formula; space group; case; method; remark; result
PtPd3Ge2; C2/c, no. 15; Ge-site Sb, 1 in 8; PBEsol; -; DOS near E_F (about ±0.4 eV) 0.280 states/eV per atom
Zr2Pd2Ag2InAl; P-4m2; neutral In-on-Pd antisite, 32-atom cell; WC; -; DOS near E_F (about ±0.4 eV) 0.354 states/eV per atom
VPd3Au12; P4/mmm; Co substituting for Pd (site 2 of 2), 1 in 6; PBEsol; -; "DOS near E_F (about ±0.4 eV) 0.641 states/eV per atom; spin polarisation near the Fermi level 5.95 %; net spin magnetisation per cell 7.459 μ_B; largest local magnetic moment (spin contribution) 2.365 μ_B"
Cu2MgSrSi2; P-3m1, no. 164; -; TM; -; DOS near E_F (about ±0.4 eV) 0.405 states/eV per atom
Al3FeTi2; P63/mmc, no. 194; Fe-site Mn, 25% Mn; PBEsol; doubtful; DOS near E_F (about ±0.4 eV) 0.974 states/eV per atom
Zr3WC4; R-3m; -; r2SCAN; -; DOS near E_F (about ±0.4 eV) 0.225 states/eV per atom
Si4GeSn3; R3, no. 146; -; mBEEF; -; DOS near E_F (about ±0.4 eV) 0.231 states/eV per atom
NiCoCaSi2; I-4m2, no. 119; -; HSE06; -; DOS near E_F (about ±0.4 eV) 0.440 states/eV per atom
Pd3Te2; Cmcm, no. 63; Pd-site Cd (9-fold site), 16.7% Cd; HSE06; -; DOS near E_F (about ±0.4 eV) 0.360 states/eV per atom
Rh3Nb2Ta; P4/mmm, no. 123; Ta-site W, 1 in 4; OFR2; -; DOS near E_F (about ±0.4 eV) 0.796 states/eV per atom
BaIr4Si4; I4/m; -; HSE06; -; DOS near E_F (about ±0.4 eV) 0.223 states/eV per atom
AlInZrHf; P4mm, no. 99; neutral Zr-on-Hf antisite defect, 32-atom cell; HISS; -; DOS near E_F (about ±0.4 eV) 0.504 states/eV per atom
Ti5Pt3; Cmmm; -; PBEsol; -; DOS near E_F (about ±0.4 eV) 1.267 states/eV per atom
YCuSi; P63/mmc; -; HSE06; -; DOS near E_F (about ±0.4 eV) 0.267 states/eV per atom
CaMnFeSi2; I-4m2; Pt substituting for Fe, 1 in 5; LDA; -; "DOS near E_F (about ±0.4 eV) 0.625 states/eV per atom; spin polarisation near the Fermi level -25.66 %; net spin magnetisation per cell 14.63 μ_B; largest local magnetic moment (spin contribution) 2.172 μ_B"
TaTi3C; C2/m, no. 12; C-site O, 1 in 6; PBEsol; -; DOS near E_F (about ±0.4 eV) 1.020 states/eV per atom
Al5Ag6; Cm, no. 8; Al-site Ge (next to 4 Ag and 8 Al), 1 in 15; PBEsol; -; DOS near E_F (about ±0.4 eV) 0.317 states/eV per atom
Sc3SiS2; Immm, no. 71; -; WC; -; DOS near E_F (about ±0.4 eV) 0.333 states/eV per atom
MoNbSe3Te; P-3m1, no. 164; Te-site Bi, 1 in 6; HSE06; -; DOS near E_F (about ±0.4 eV) 0.313 states/eV per atom
HgLiCsF6; P312, no. 149; neutral H interstitial, 27-atom cell; PBEsol; doubtful: the cells may differ in a second way, such as a distortion that only some of them made, so their differences needn't come from the stated change; DOS near E_F (about ±0.4 eV) 0.447 states/eV per atom
Al2AgNi3; P4/mmm, no. 123; -; r2SCAN; -; "DOS near E_F (about ±0.4 eV) 0.456 states/eV per atom; VRH shear modulus G 68.44 GPa; Young's modulus (Voigt–Reuss–Hill average) 180.0 GPa; elastic modulus C11 221.4 GPa; elastic modulus C12 128.4 GPa; elastic modulus C13 142.2 GPa"
Sc5Ge3; P63/mcm; Mo substituting for Sc (8-fold site), 1 in 20; PBEsol; -; DOS near E_F (about ±0.4 eV) 0.687 states/eV per atom
Al9Co2Y3; C2/m, no. 12; neutral Al-on-Y antisite defect (12-fold site), 28-atom cell; TM; -; DOS near E_F (about ±0.4 eV) 0.423 states/eV per atom
L12 Pt3Ti; Pm-3m, no. 221; Ti-site Pd, 1 in 8; r2SCAN; doubtful; DOS near E_F (about ±0.4 eV) 0.540 states/eV per atom
AlRu2Si; P4/mmm, no. 123; Ru-site Ir, 1 in 16; PBEsol; -; DOS near E_F (about ±0.4 eV) 0.387 states/eV per atom
Co2Al3; I4/mmm; Zn substituting for Co, 1 in 10; r2SCAN; -; "DOS near E_F (about ±0.4 eV) 0.251 states/eV per atom; spin polarisation near the Fermi level 12.39 %; net spin magnetisation per cell 6.05 μ_B; largest local magnetic moment (spin contribution) 0.915 μ_B"
Sc5Si2Sb; Fmmm, no. 69; Sc-site Ta (4-fold site), 1 in 20; r2SCAN; -; DOS near E_F (about ±0.4 eV) 1.076 states/eV per atom
Ta2Pt9Al; P4/mmm; Nb substituting for Ta, 1 in 4; HSE06; -; DOS near E_F (about ±0.4 eV) 0.469 states/eV per atom
Zn4Au3RhLa2; P-4m2, no. 115; -; r2SCAN; -; DOS near E_F (about ±0.4 eV) 0.577 states/eV per atom
Sc2MoAl3; R-3m; -; PBEsol; -; DOS near E_F (about ±0.4 eV) 0.746 states/eV per atom
Co4NiCu; R3; Rh substituting for Co (next to 6 Co, 3 Cu and 3 Ni), 1 in 16; BLYP; -; "DOS near E_F (about ±0.4 eV) 1.109 states/eV per atom; spin polarisation near the Fermi level -64.88 %; net spin magnetisation per cell 27.57 μ_B; largest local magnetic moment (spin contribution) 1.639 μ_B"
RhLaSi2; C2/c, no. 15; -; PBEsol; -; DOS near E_F (about ±0.4 eV) 0.550 states/eV per atom